Computed values

Q: What does r²SCAN+U give for CeCu3Ir4O12 (space group Im-3)?
A: The modulus of rigidity (G) is 67 GPa and the Young modulus is 184 GPa.

Task: estimate the DFT (r2SCAN) result for orthorhombic Ta$_4$NiB$_4$H (space group Immm).
Answer: modulus of rigidity (G) 188 GPa and Young modulus 463 GPa

Q: What does DFT (r2SCAN) give for hexagonal Ti$_3$B$_5$C (space group P$\bar{6}$2m)?
A: The modulus of rigidity (G) is 243 GPa and the Young modulus is 560 GPa.

Q: What does r²SCAN+rVV10 give for tetragonal Hg$_2$GeTe$_4$ (space group I$\bar{4}$2m)?
A: The modulus of rigidity (G) is 12 GPa and the Young modulus is 31 GPa.

Task: estimate the DFT (r2SCAN) result for trigonal Hf$_2$CH (space group P3m1).
Answer: modulus of rigidity (G) 118 GPa and Young modulus 291 GPa

Q: What does DFT (PBE) give for tetragonal NbRu?
A: The modulus of rigidity (G) is 55 GPa and the Young modulus is 152 GPa.

Task: estimate the DFT (PBE) result for tetragonal CaPt$_3$B (space group P4mm).
Answer: modulus of rigidity (G) 34 GPa and Young modulus 94 GPa

Q: What does DFT (PBE) give for trigonal In2 Pd3 Tb1 (space group P-3m1, trigonal)?
A: The modulus of rigidity (G) is 27.3 GPa and the Young modulus is 75 GPa.

Q: What does r²SCAN+rVV10 give for CsAuBiAs (space group Cmc21)?
A: The modulus of rigidity (G) is 11.3 GPa and the Young modulus is 29 GPa.

Task: estimate the DFT (r2SCAN) result for orthorhombic TcAs (space group Pnma).
Answer: modulus of rigidity (G) 85 GPa and Young modulus 224 GPa

Q: What does DFT (r2SCAN) give for monoclinic NaB$_2$F$_7$ (space group P2$_1$)?
A: The modulus of rigidity (G) is 5.3 GPa and the Young modulus is 13 GPa.

Task: estimate the DFT (r2SCAN) result for tetragonal Ti$_3$MoAl$_2$ (space group I4/mmm).
Answer: modulus of rigidity (G) 66 GPa and Young modulus 172 GPa

Q: What does r²SCAN+U give for orthorhombic U$_5$O$_{13}$ (space group Pbam)?
A: The modulus of rigidity (G) is 64 GPa.

Q: What does DFT (r2SCAN) give for tetragonal CuGaBr$_4$ (space group P$\bar{4}$2c)?
A: The modulus of rigidity (G) is 7 GPa and the Young modulus is 19 GPa.

Task: estimate the r²SCAN+rVV10 result for rhombohedral Mo$_2$CdAs$_2$ (space group R$\bar{3}$).
Answer: modulus of rigidity (G) 28.7 GPa and Young modulus 76.7 GPa

Q: What does DFT (PBE) give for orthorhombic VReB (space group Cmcm)?
A: The modulus of rigidity (G) is 186.2 GPa.

Q: What does r²SCAN+rVV10 give for orthorhombic Ge$_2$SiO$_6$ (space group Pmc2$_1$)?
A: The modulus of rigidity (G) is 46.8 GPa and the Young modulus is 118 GPa.

Q: What does DFT (r2SCAN) give for hexagonal ScCu$_4$Be (space group P6$_3$mc)?
A: The modulus of rigidity (G) is 63 GPa and the Young modulus is 164 GPa.

Q: What does DFT (r2SCAN) give for cubic TaRh$_3$B (space group Pm$\bar{3}$m)?
A: The modulus of rigidity (G) is 34 GPa and the Young modulus is 98 GPa.

Q: What does DFT (r2SCAN) give for monoclinic BeB$_2$O$_4$ (space group Cc)?
A: The modulus of rigidity (G) is 179 GPa and the Young modulus is 434 GPa.

Q: What does DFT (r2SCAN) give for Mg3PtAu2Al3 (space group P-62m)?
A: The modulus of rigidity (G) is 15 GPa and the Young modulus is 42 GPa.

Q: What does r²SCAN+rVV10 give for tetragonal LaPtAu (space group P4/nmm)?
A: The modulus of rigidity (G) is 33.7 GPa and the Young modulus is 91.5 GPa.

Q: What does DFT (r2SCAN) give for tetragonal Y$_2$MgGe$_2$ (space group P4/mbm)?
A: The modulus of rigidity (G) is 61.3 GPa and the Young modulus is 146 GPa.

Q: What does r²SCAN+rVV10 give for hexagonal RbBiMgPdO$_6$ (space group P6$_3$22)?
A: The modulus of rigidity (G) is 26 GPa and the Young modulus is 68 GPa.